crystal & symmetry & functional & remark & mean atomic volume [Å³/atom] \\
\hline
trigonal Al$_{9}$Cu$_{4}$Pt$_{2}$ & P-3m1 & EAM (force field) & doubtful: it relaxed to a cell whose proportions differ from the given one's by over 8% & 15.9 \\
tetragonal RuS$_{4}$Sr$_{2}$ & I4/mmm & DFT-PBEsol & - & 22.0 \\